Simulation summary

PdMgY2O6 (space group R-3, no. 148) was studied in r2SCAN meta-GGA, where its mean Bader basin volume V_Bader of Y equals 12.7 Å3, its mean Bader basin volume V_Bader of Mg equals 4.4 Å3, its mean Bader basin volume V_Bader of Pd equals 10.3 Å3 and its mean Bader basin volume V_Bader of O equals 12.5 Å3.
La4SiAsTe2 (space group P2/m) was studied in r2SCAN+rVV10, where its real part of the dielectric constant at a wavelength of 633 nm equals 6.5 and its absorptive part ε2 of the complex permittivity for 633 nm light equals 5.4.